When Cr_Ge in triclinic ordered GeSe0.75S0.25 in P-1 (ordered alloy, Wyckoff position 2i with 1 S and 2 Se neighbors at an average distance of 2.53 Å) is calculated with DD-RSH-CAM, the minimum Cr–S interatomic distance in charge state 0 is 2.46 angstrom and the chromium displacement from the lattice site in the 0 charge state is 0.62 angstrom.